Calculated properties

1. Pb₆SiO₈ [F4̄3m, #216]: r2SCAN calculated minimum vertical band gap 2.790 eV
2. Sr2LuIn3O8 [R-3m]: DD-r2SCANH calculated minimum vertical band gap 4.658 eV
3. C₁₄H₁₀Br₂ [P2₁/c, #14], at 1.5 GPa: r2SCAN calculated minimum vertical band gap 3.653 eV
4. Ba2PdSe [R-3m]: HSE06 calculated minimum vertical band gap 1.152 eV, shear modulus (VRH average) 17.61 GPa, Hill Young's modulus EH 45.34 GPa, C11 57.20 GPa, C12 21.97 GPa, C13 26.17 GPa